Pb2SnSe3 in Immm by r2SCAN+rVV10 => energy above the convex hull 19 meV atom⁻¹, atomization energy per atom 3.55 eV per atom, mass per unit volume 7.54 g cm⁻³, energy of formation including the spin-orbit interaction -0.520 eV per atom
Sc3SnTe2 in C2/m, 119Sn Mössbauer spectrum by r2SCAN+rVV10 => δIS (Sn, rel. to CaSnO3 or SnO2) 1.88 mm/s, quadrupole splitting ΔEQ of Sn 0.02 mm/s